Computed values

TaVW2 (No. 10) | r2SCAN+SOC | mean atomic volume: 16 Å^3/atom